DFT results

* clean (0001) surface of cobalt, surface Co atom (bonded to H and 9 Co, and to Si of the adsorbate; 0.1 Å above the adsorbate-free surface's top heavy atom; one of 4 alike) beside intact adsorbed Si2H6, θ = 1.19 nm⁻²: r2SCAN+rVV10 (remark: partly dissociated, with a bond stretched by over 18%; at best metastable, as a reacted form is lower) bond length Co-H 1.60 Å, shortest bond length Co-Co 2.39 Å, longest bond length Co-Co 2.60 Å, bond length Co-Si (to the adsorbate) 2.24 Å